Simulation summary

r2SCAN ΔSCF on r2SCAN+rVV10 geometries run on hydroxylated (-111) face of monoclinic-phase HfO2 bearing 2.3 terminal and 2.3 bridging OH groups per square nanometer, surface Hf atom (bonded to 6 O, and to Br of the adsorbate; 1.9 Å below the adsorbate-free surface's top heavy atom) beside intact adsorbed HBr, at a coverage of 0.76/nm² (remark: its lab check passed, but had no case like this; at best metastable, as a reacted form is lower; less sure for a transition metal in a compound) finished: ΔBE(Hf 4f7/2) vs. the substrate peak = 0.20 eV, Hf 4f7/2 BE shift from the substrate line (initial-state part only) = 0.16 eV, final-state term of ΔE_B(Hf 4f7/2) relative to the substrate peak = 0.04 eV